{"formula": "KBaI₂Br", "sg": "Pmmm, No. 47", "case": "at 1.5 GPa, starting from the P21/m structure", "xc": "PBEsol", "enthalpy relative to the Pmmm phase [meV/atom]": -168.1}